DFT results

Pt$_{Sr}$ in cubic strontium titanium oxide was studied in DD-RSH-CAM (remark: this charge state isn't settled), where its d$_{NN}$(Pt–O) at q = 0 equals 2.01 angstrom and its Pt displacement from the ideal lattice site, charge state 0 equals 1.59 angstrom.